DFT results

According to DFT-PBEsol, MgHg₂O₃ in P3̄m1 has a volume of 12.6 Å³ per atom.
At the DFT (r2SCAN) level, Ba2Zn3 in C2/m shows a volume of 29.8 Å³ per atom.